| Crystal | Symmetry | System | Theory | Remark | Result |
|---|---|---|---|---|---|
| Cu<sub>2</sub>NiPd(11-20) slab | R-3m | 6.5 Å film | PBEsol | - | mean nearest-neighbour distance 2.432 Å; distance between the top and bottom atomic planes of the slab 5.418 Å; minimum interatomic distance 2.296 Å |
| LaPdSb2 | P4/nmm | (100) surface, 9.0 Å film | HISS+SOC | doubtful: it includes the strain energy of another functional's geometry | surface energy γ 0.87 J m⁻² |
| Al<sub>2</sub>CoTi | P4/mmm | - | MVS | - | density of states within about 0.4 eV of the Fermi energy 0.752 states/eV per atom |
| Zr<sub>3</sub>HfS<sub>4</sub>Se<sub>4</sub> | P3m1 | V<sub>S</sub> (q = 0) (next to 1 Hf and 2 Zr), 36-atom cell, from the pure elements | r²SCAN+SOC | doubtful: it includes the strain energy of another functional's geometry | energy of formation 3.73 eV |
| Zr2PtGe | P21/m | - | PBEsol | - | cell volume per atom 18.9 A^3/atom |
| HgCd<sub>4</sub>S<sub>4</sub>Te(100) slab | Imm2 | 6.4 Å film | r2SCAN | - | surface energy γ 0.39 J m⁻² |
| HfRuPtSi2 | I-4m2 | (100) surface, 5.9 Å film | HISS+SOC | doubtful: it includes the strain energy of another functional's geometry | surface energy γ 2.46 J m⁻² |
| HfSr<sub>2</sub>Te<sub>4</sub>(100) slab | Pbam | 8.2 Å film | r2SCAN | - | electron affinity 3.41 eV |
| Ag<sub>2</sub>Pd<sub>2</sub>CaSr | Imm2 | - | r2SCAN | - | bulk modulus K 76 GPa |
| Mg2ZnS2Se | Cmc21 | (110) surface, 12.0 Å film | SCAN+rVV10 | doubtful: it includes the strain energy of another functional's geometry | surface energy γ 0.59 J m⁻² |
| ReLi<sub>2</sub>Br<sub>6</sub> | P-31m | nanosheet, 2 layers | LDA | not the ground state | valence band maximum below the vacuum level 6.19 eV |
| Mn<sub>2</sub>Ge(001) slab | I4/mmm | 12.3 Å film | LDA | - | vacuum work function 3.73 eV |
| PdIr<sub>2</sub>Zr | P4/mmm | Hf<sub>Zr</sub>, 1 in 8 | HSE06 | - | density of states within about 0.4 eV of the Fermi energy 0.500 states/eV per atom |
| NiCo<sub>3</sub>As<sub>3</sub>S<sub>5</sub> | R3 | - | r2SCAN | - | density of states within about 0.4 eV of the Fermi energy 0.539 states/eV per atom |
| RhCaSi(100) slab | P4/nmm | 4.1 Å film | PBEsol | - | vacuum work function 3.36 eV |
| D019 Ir<sub>3</sub>W | - | Y<sub>W</sub>, 1 in 6 | HSE06 | - | density of states within about 0.4 eV of the Fermi energy 0.356 states/eV per atom |